DFT results

According to r2SCAN with HSE06 band edges, Mn in an interstitial position in zincblende aluminum phosphide (F-43m) (remark: a lower state may be missing; such peaks were too low in GaN) has an emission maximum assuming radiative hole capture by a center of charge +1 of 1.18 eV.
According to HSE06 on r2SCAN geometries, an O atom (bonded to 4 In; 3.87 Å from the defect) at interstitial H (charge +1; as a hydroxyl; nearest metals In at 2.6 Å, In at 2.6 Å, In at 2.8 Å, Ga at 2.8 Å and Ga at 3.0 Å) in amorphous indium gallium oxide with an atomic In:Ga ratio of 2:1 (remark: such values missed their lab check; a learned potential made the glass) has a ¹⁷O NMR quadrupolar coupling parameter C_Q of 1.62 MHz.